Simulation summary

| formula | space group | system | method | remark | result |
|---|---|---|---|---|---|
| diamond cubic Si | - | aluminum-zinc pair (Al<sub>Si</sub>–Zn<sub>Si</sub>), ground-state structure at each charge state q | HSE06 | - | E<sub>f</sub>(strained) − E<sub>f</sub>(unstrained) for q = -1 at E<sub>F</sub> = E<sub>VBM</sub>, hydrostatic ΔV/V<sub>0</sub> = -1.5% 76 meV; E<sub>f</sub>(strained) − E<sub>f</sub>(unstrained) for q = -1 at E<sub>F</sub> = E<sub>VBM</sub>, hydrostatic ΔV/V<sub>0</sub> = +1.5% -82 meV; formation energy shift for q = -1 at E<sub>F</sub> = E<sub>V</sub> under -2% in-plane biaxial strain on (001), energetically preferred orientation -58 meV; formation energy shift for q = -1 at E<sub>F</sub> = E<sub>V</sub> under +2% in-plane biaxial strain on (001), energetically preferred orientation -354 meV; formation enthalpy change of the defect in charge state -1 with uniaxial loading along [110] to -1% strain, preferred orientation, Fermi energy at the valence-band edge -111 meV; formation enthalpy change of the defect in charge state -1 with uniaxial loading along [110] to +1% strain, preferred orientation, Fermi energy at the valence-band edge -120 meV |
| wurtzite AlN | - | interstitial titanium, charge state +2, 2 unpaired electrons, free-carrier scattering neglected, defect concentration 1 × 10²⁰ cm⁻³ | r²SCAN + T-matrix and Boltzmann transport | this method missed its lab check on dopants that give free carriers; the defect's scattering is probably a little low; leaves out scattering by the defect's spin or reorientation | 300 K lattice thermal conductivity k<sub>⊥c</sub> 160 W/m-K; κ<sub>L</sub> ∥ c at 300 K 133 W/m-K |
| AlInP<sub>2</sub> | P-4m2 | interstitial chromium | DD-RSH-CAM | a lower state may be missing; a further charge may be stable; this method missed its lab check | highest stable charge state 2 e; minimum stable charge q<sub>min</sub> 0.00 e |
| amorphous In-Ga-Zn oxide (In:Ga:Zn = 3:2:1) | - | O atom (neighbours In at 2.03 Å (which has 7 O), In at 2.07 Å (6 O), In at 2.07 Å (6 O)), defect-free, quenched sample 4, 1 eV broadening, energy scale calibrated to ZnO's measured peak | r²SCAN with a full core hole | not checked against measurements; a learned potential made the glass | cross section at the 1st of 3 maxima in the O K-edge NEXAFS spectrum 0.99 Mb; σ<sub>peak</sub> (O K-edge, 2nd of 3 peaks) 0.92 Mb; O K-edge XAS peak height (absolute cross section, 3rd of 3 peaks) 0.37 Mb |
| hydroxylated m-HfO<sub>2</sub>(001) at a bridging OH coverage of 7.6 nm⁻² | - | C atom (in C7H11HfN; bonded to 3 H and N; one of 2 alike) of the adsorbed product of the step O-H* + O-Hf(C5H5)(NMe2)2* → (O)2Hf(C5H5)(NMe2)* + HNMe2 (earlier: HfCp(NMe2)3 binds at O-H and loses NMe2 as HNMe2), coverage = 0.95/nm2 | HSE06 ΔSCF on r²SCAN+rVV10 geometries | not checked against measurements; the product may have lower forms | C 1s core-level shift (CLS) from the C site with 3 H and one N as bonded neighbors in gas-phase Hf(C5H5)(NMe2)3 -0.44 eV |
| BiSbTe<sub>3</sub> | P2/m | substitutional cobalt on the bismuth site, alloy with an ordered atomic arrangement | r²SCAN+rVV10 | - | unpaired electron number in the q = -1 state 3; unpaired electron number in the q = -2 state 2; Co local moment for q = -1 (PAW sphere) 2.35 Bohr magnetons; Co local moment for q = -2 (PAW sphere) 1.85 Bohr magnetons |
| wurtzite GaN | P63mc | Li on Ga's site next to Sn on Ga's site, charge 0, spin 1/2, about C1 symmetry, nucleus: Ga with 4 N at 1.92 to 1.95 Å, 1.95 Å from the atom with the most spin | r²SCAN on HSE06 geometries | - | nuclear quadrupole coupling constant (NQCC) of gallium-69 12.6 MHz; N↑ − N↓ in the atom's Voronoi cell -0.005 electrons |
| regular Si-Si bond adjacent to the SiO<sub>2</sub>-on-relaxed-Si<sub>0.5</sub>Ge<sub>0.5</sub>(001) interface | - | 0.7 Å into the Si0.5Ge0.5 from interface 2, total charge +1, reaction: Si-H-Si → Si-Si + H on a nearby anion | HSE06 | one path at one site in one model; not checked against measurements | activation energy of the forward reaction 1.83 eV |